Simulation summary

According to r2SCAN on HSE06 geometries, V_Mg in cubic MgO (magnesium oxide) (Fm-3m) (charge +2, spin 2, about D4h symmetry, nucleus: Mg with 6 O at 2.06 to 2.11 Å, 4.74 Å from the atom with the most spin, mean of 2 alike) (remark: HSE06, which gave the structure, may spread the hole too far) has an e²qQ/h for ²⁵Mg of -1.52 MHz and a ∫(ρ↑ − ρ↓) dV over the atom's Voronoi cell of 0.003 electrons.
According to HSE06, Mg on Si's site next to a vacancy of O in alpha-quartz SiO2 (P3221) (charge -1, spin 1/2, about C1 symmetry, nucleus: Mg with 3 O at 1.82 to 1.85 Å, part of the defect, 3.22 Å from the atom with the most spin) has an e²qQ/h for ²⁵Mg of 31.6 MHz, an EFG asymmetry parameter η of 0.07, a ∫(ρ↑ − ρ↓) dV over the atom's Voronoi cell of 0.084 electrons, a s-projected spin magnetization within the atom's PAW sphere of 0.001 electrons, a l = 1 component of the spin population in the atom's PAW sphere of 0.003 electrons and a d-orbital spin population in the atom's PAW sphere of 0.002 electrons.